Simulation summary

Formula; Space group; Case; Functional; E_vac − E_VBM [eV]; experiment
orthorhombic tridymite (SiO2); C222_1, orthorhombic; (110) slab, 4.3 Å thin film; PBEsol; 8.38; SiO2 (amorphous): ionisation energy = 9.4 eV
(110) Li3Cl2I surface; I4/mmm, tetragonal; 13.7 Å thin film; LDA; 6.35; -